Task: estimate the rev-vdW-DF2 result for the reaction Ni(dmap)2* → Ni(dmap)* + dmap* on Ni/Si-terminated NiSi(111) (dmap: 1-dimethylamino-2-propoxide) (remark: the surface itself rearranges; DFT didn't follow the whole path).
Answer: nickel-oxygen distance in the activated complex (bond being broken) 2.47 angstrom, ν_imag of the transition state (magnitude, slab frozen) 20 1/cm, net Bader charge of the adsorbate at the transition state -1.54 e and ΔE_ZPE‡ for the forward reaction -0.03 eV